Computed values

Th7Cd2As5 [Cmmm] by r2SCAN meta-GGA → ρ 9.44 g cm⁻³, E_hull (compound itself excluded from the hull) 70 meV per atom, crystal binding energy relative to isolated atoms 5.27 eV atom⁻¹, density of states at the Fermi level 0.87 per eV per atom